Calculated properties

[HSE06+D3(BJ)] RbNbOBr₄ (No. 5), K dopant on a Rb site, on 1 of 4 sublattice sites: calculated maximum gap around the Fermi energy = 2.875 eV, calculated highest occupied to lowest unoccupied eigenvalue gap = 2.875 eV
[optB86b-vdW] Ca2CoC2N2 (#72), Ga_Co, 1 in 4 (remark: doubtful: it includes the strain energy of another functional's geometry): substitution energy = 2.75 eV
[HISS+SOC] CdHg2STe2 (#44): calculated band gap Eg = 0.37 eV
[r²SCAN] Hg3S2Te (010) (#9), 13.0 Å film: ionization energy = 5.42 eV
[PBEsol] MoCo2Pt (100) (#119), 7.3 Å film: calculated band gap Eg = 0.00 eV
[r²SCAN] VPd5As (#123), neutral v_Pd (12-fold site), 28-atom cell (remark: doubtful): total magnetic moment per cell = 8.071 Bohr magnetons
[r²SCAN] SnPbHgO2Cl2 (#8) (remark: doubtful: the cell and its end members may not have kept one structure): Pb2HgO2Cl2–Sn2HgO2Cl2 mixing energy (C2/m endmembers as reference) = -4.075 meV atom⁻¹
[r2SCAN+D3(BJ)-ATM] ordered CdSe0.5Te0.5 (#25), neutral V_Cd (site 3 of 6), 24-atom cell, from the pure elements (remark: doubtful: the cell, or its vacuum, may be too small for this result): formation enthalpy = 2.76 eV
[OFR2] ScTaRuIr (#216), neutral Ru_Sc, 32-atom cell, from the pure elements: formation enthalpy = 1.57 eV
[PET-OMat-S (machine-learned potential)] ordered Mg0.5Zn1.5RhSi (#156), Ge_Si (site 1 of 2), 1 in 8: substitution energy = 0.37 eV
[optB86b-vdW] TaNbAgS4, atomically thin sheet: electronic DOS in a window of about ±0.4 eV centered on the Fermi energy = 0.424 states/eV per atom
[r²SCAN] GeTiTe3, P substituting for Te in a sheet, 1 in 24: distance between the outermost atomic planes = 3.705 angstrom, average nearest-neighbor distance at the 3-coordinate dopant site = 2.373 angstrom
[PBEsol] CoNiAs (#189): electronic DOS in a window of about ±0.2 eV centered on the Fermi energy = 0.764 states/eV per atom
[MACE-MPA-0 (machine-learned potential)] LaYSc8Ni10 (I4/mmm): E_form = -0.44 eV/atom
[PET-MAD-S 1.6 (machine-learned potential)] PtPS (110) (#198), 8.2 Å film: surface formation energy = 0.80 J m⁻²
[r²SCAN] ordered PbIn1.5Ga0.5O4 (#166): mh* (harmonic average over directions) = 1.092 m_e, PbIn2O4–PbGa2O4 mixing energy (Fd-3m endmembers as reference) = -13.53 meV atom⁻¹